DFT results

1. freestanding GaN thin film with (10-10) orientation and 6 cation layers derived from the wurtzite structure (P63mc), 2×1, bare, 1 Sc for Ga per cell (33 Å²), dopants in the cation layer just beneath the outermost one: r2SCAN+rVV10 (remark: not checked against measurements) mean doping-induced bond-vector change in cation layer 1 from the dopant-side face 0.09 Å, mean doping-induced bond-vector change in cation layer 2 from the dopant-side face 0.08 Å, mean doping-induced bond-vector change in cation layer 3 from the dopant-side face 0.02 Å, mean doping-induced bond-vector change in cation layer 4 from the dopant-side face 0.01 Å, mean doping-induced bond-vector change in cation layer 5 from the dopant-side face 0.00 Å, mean doping-induced bond-vector change in cation layer 6 from the dopant-side face 0.00 Å
2. Ge(110) surface with all other sites capped by H, band of the symmetric C-H stretch of CH3 bonded to Si (one mode per cell) at the reacting site after the step SiH3CH3(g) → SiH2CH3* + H* (at two bonded surface atoms (bare Ge and bare Ge)), cell covering 1.4 square nanometres: r2SCAN+rVV10 (remark: not checked against measurements; the product may have lower forms) IR intensity per cell from the dynamic dipole normal to the surface 1.9 km/mol
3. amorphous Ga-Zn-O with Ga:Zn = 1:5, O atom (bonded to 2 Ga and 1 Zn at 1.84 to 1.88 Å), non-defective cell, melt-quench realization 4: r²SCAN (remark: such values missed their lab check; a learned potential made the glass) ¹⁷O quadrupole coupling constant (C_Q) 4.83 MHz, electric field gradient asymmetry parameter 0.43
4. clean Si(100)-p(2×2) with buckled dimers, C atom (bonded to H and 2 C; one of 3 alike) of intact adsorbed phenol, areal coverage of 0.85 per square nanometer: r2SCAN ΔSCF on r2SCAN+rVV10 geometries EB(C 1s) (adsorbate-free surface E_vac = 0, calibrated to one experimental line) 289.14 eV
5. amorphous Hf2Si2O5N2 network, reaction Si-O + NH3 → Si-NH2 + H-O of one molecule with one Si-O bond, at one 1.61 Å bond picked for a low product, with the attacked Si bonded to 3 O and 1 N, and the leaving O to 1 Si and 1 Hf at an angle of 97° to the bond: r2SCAN+rVV10 (remark: not checked against measurements; a learned potential made the glass; other bonds change too; the search is unsure in glasses with a metal) relative energy ΔE of the reactant complex (free gas + empty glass = 0) -0.28 eV
6. monoclinic HfO2 (P21/c), Ba on Hf's site next to F on O's site, charge -1, on the O site with 3 Hf at 2.04 to 2.14 Å, atom: Hf with 6 O at 2.04 to 2.21 Å and 1 F at 2.05 Å, 2.1 Å from the defect: PBEsol ΔSCF on r2SCAN geometries (remark: such values missed their lab check, which had only other elements; the frozen core may make Hf's shifts 10 to 20% too large) Hf 4f binding energy shift with respect to the pristine bulk 0.11 eV
7. Mg1 O1, Ga-Ga pair (Ga_Mg–Ga_Mg), charge 0, atom: Ga with 6 O at 2.23 to 2.39 Å, part of the defect: r2SCAN ΔSCF (remark: such values missed their lab check, which had only other elements) ΔEB(Ga 2p) relative to Ga_Mg (q = +1) -2.35 eV, initial-state component of the Ga 2p XPS chemical shift, referenced to gallium substituting for magnesium in the +1 charge state -1.79 eV, final-state component of the Ga 2p CLS (vs. Ga_Mg with q = +1) -0.56 eV
8. reaction Cu(vtms)* → Cu* + vtms* on Al/Cu-terminated θ-CuAl2(101), vtms: vinyltrimethylsilane, SiC5H12: rev-vdW-DF2 (remark: this method puts whole depositions too far uphill) ΔrE for separately adsorbed species -0.04 eV
9. amorphous Ga-Zn-O with Ga:Zn = 2:1, O atom (bonded to 1 Ga and 2 Zn; 2.66 Å from the defect) at an O vacancy holding one H (charge +1; as H on metal; the missing O was bonded to 2 Ga and 1 Zn; nearest metals Ga at 1.6 Å, Zn at 2.4 Å, Ga at 2.4 Å, Ga at 3.1 Å and Ga at 3.1 Å): r²SCAN (remark: such values missed their lab check; a learned potential made the glass) ¹⁷O quadrupole coupling constant (C_Q) 4.29 MHz, electric field gradient asymmetry parameter 0.64
10. aqueous cleavage of the Si-O bond of Si(OH)-O at a bridgehead of the cage Si(OSiH2O)3SiH (a cluster model of SiO2) by water, 3 additional explicit water molecules, pure water, associative pathway, not the lowest one found: PBE0-D3(BJ)/SMD//B3LYP-D4 (remark: this method missed its lab check; rough, as a constrained structure stands in for a saddle) overall free-energy barrier ΔG‡ (25 °C, largest climb from the reactants or any earlier minimum) 93.0 kJ mol⁻¹
11. amorphous Ga-Zn-O with Ga:Zn = 1:2, Ga atom (with a share of the trapped electrons; neighbours O at 1.90, 1.91 and 1.93 Å; nearest metal Zn at 2.60 Å; 5.35 Å from the defect) at interstitial H (charge -1; as a hydroxyl; nearest metals Zn at 2.5 Å, Zn at 2.6 Å, Ga at 2.7 Å, Zn at 2.7 Å and Ga at 2.7 Å): r²SCAN (remark: a learned potential made the glass; metals trap two of the electrons, and in HSE06 such forms are almost never as stable as charge +1; includes a lasting rearrangement of the glass) increase in s-electron count within the atomic sphere relative to the same atom without the defect 0.10
12. amorphous Zn2SiO4 network, reaction Si-O + HCl → Si-Cl + H-O of one molecule with one Si-O bond, arithmetic mean across 3 typical bonds: r2SCAN on r2SCAN+rVV10 geometries (remark: the same calculation in r2SCAN+rVV10 missed its lab check on reaction energies; a learned potential made the glass; the search is unsure in glasses with a metal; many such bonds gave no path; at some sites the attacked bond doesn't fully break; at some sites it includes a lasting rearrangement of the glass) reaction energy relative to the gas-phase molecule and the pristine glass (negative = exothermic) 1.93 eV
13. single Ni atom adsorbed on monolayer MoTe2: r2SCAN+rVV10 (remark: the adatom is metastable, as it's lower once it enters or rearranges the surface) nearest Te neighbor distance at the minimum-energy binding site 2.36 Å, perpendicular height over the clean surface's highest atom, in the most favorable site 0.94 Å, net Bader charge at the lowest-energy adsorption site -0.02 e, magnitude of the adatom's Hirshfeld magnetic moment (spin only) at the lowest-energy site 0.00 μ_B
14. amorphous 2:3:1 indium-gallium-zinc oxide, In atom (neighbours O at 2.08, 2.09, 2.11, 2.16 and 2.29 Å; nearest metal Ga at 3.00 Å; 2.31 Å from the defect) at an O vacancy (charge +2; the missing O was bonded to 2 In and 2 Ga; nearest metals Ga at 2.1 Å, In at 2.3 Å, Ga at 2.4 Å, In at 2.7 Å and Ga at 3.3 Å): HSE06 ΔSCF on r2SCAN geometries (remark: not checked against measurements; a learned potential made the glass; without the cell's charged background, about 0.2 eV higher per unit of positive charge) indium 3d core-level binding energy minus its mean value in the film without defects 0.49 eV
15. gas-phase dissociative electron attachment e⁻ + ScCp2(SiH3) → ScCp2⁻ + SiH3: B2GP-PLYP-D3(BJ)//ωB97X-D3(BJ) (remark: not checked against measurements; a ground state's spin is unsure) thermochemical threshold Eth(0 K) 2.67 eV
16. an N vacancy with added H near the interface of HfO2 on GaN(0001), 1.5 Å into the GaN from interface 1, the Ga face, (0001), of GaN against HfO2: TASK (remark: one site in one model; a metastable level in HSE06; the passivant doesn't stay bonded at the defect; includes a wider rearrangement of the stack; its depth differs with its charge; the same calculation in HSE06 missed its lab check) Et − Ev (+4/+3), GaN 2.42 eV, Et − Ev (+3/+2), GaN 0.88 eV, Et − Ev (+2/+1), GaN 3.09 eV